At the r2SCAN+rVV10 level, Cu6YCa7O12Cl4 (Amm2) shows a formation energy from the elements of -2.3 eV per atom.

At the r2SCAN meta-GGA level, Re3MoCu5Te16 (P-42m) shows a formation energy from the elements of 0.1 eV per atom.

According to r2SCAN meta-GGA, Ti3Tl4O8 (P-3m1) has a formation energy from the elements of -2.3 eV per atom.

According to r2SCAN meta-GGA, BiAuSb (P2_13) has a formation energy from the elements of 0.0 eV per atom.